* interstitial Ga impurity in carbon-doped silicon oxide (SiCOH) with 2 CH3 per 3 Si, EF = E_CBM − Eg/2: DD-PBE0 on r2SCAN geometries (remark: not checked against measurements; the glass is a bond-switching model) most stable charge state 1 e
* Si [Fd-3m, No. 227], 30° Shockley partial dislocation with an Cl interstitial, Burgers vector 1/6⟨112⟩, line along ⟨110⟩, glide plane (111), core structure: glide set, with its core atoms paired along the line, one defect per 15.4 Å of line: HSE06 on r2SCAN geometries (remark: not checked against measurements) most stable charge state (at the core, Fermi level at mid-gap) -1 e, most stable charge state (in the bulk, Fermi level at mid-gap) 1 e, transition level above the bulk valence band (+1/-1, at the core) 0.41 eV, transition level above the bulk valence band (+1/0, in the bulk) 1.10 eV
* an extra La atom in amorphous sp²-bonded BN, Fermi level at mid-gap: PBEsol on r2SCAN geometries (remark: not checked against measurements; the glass is a bond-switching model) most stable charge state 1 e
* SiC [P6₃mc, No. 186], Ni_Si at the Si core of the basal-plane 90° Shockley partial dislocation, 4H polytype, Burgers vector 1/3⟨1-100⟩, line along ⟨11-20⟩, glide plane (0001), core structure: glide set, with the double-period reconstruction, one defect per 12.3 Å of line: HSE06 on r2SCAN geometries (remark: not checked against measurements) most stable charge state (at the core, Fermi level at mid-gap) -1 e, most stable charge state (in the bulk, Fermi level at mid-gap) -1 e, transition level above the bulk valence band (+2/0, at the core) 0.92 eV, transition level above the bulk valence band (0/-1, at the core) 1.55 eV, transition level above the bulk valence band (+1/0, in the bulk) 0.40 eV, transition level above the bulk valence band (0/-1, in the bulk) 0.82 eV